First-principles data

Calculations on the reaction O-Cu(acac)* + HCOOH → O-Cu(O2CH)* + Hacac (co-reactant's ligand exchange; following O-H* + Cu(acac)2 → O-Cu(acac)* + Hacac; the grafted Cu is bonded to one O of the surface) on α-cristobalite SiO₂(101) with 4.9 single Si-OH groups per nm² (1.63 nm² cell) with transition-state theory on rev-vdW-DF2//r2SCAN+rVV10 (remark: r2SCAN+rVV10 missed its lab check on barriers; a higher saddle may lie on the way; the products lie above the transition state) yield a log10(k/s⁻¹) from the adsorbed state at 100 °C of -0.6, a log10(k/s⁻¹) from the adsorbed state at 200 °C of 2.3, a log10(k/s⁻¹) from the adsorbed state at 300 °C of 4.2 and a log10(k/s⁻¹) from the adsorbed state at 400 °C of 5.6.